Calculated properties

crystal & symmetry & theory & remark & ΔH$_{f}$ [eV/atom] \\
\hline
GaAlNAs & Pmc21 & revTPSS & doubtful: it includes the strain energy of another functional's geometry & -0.45 \\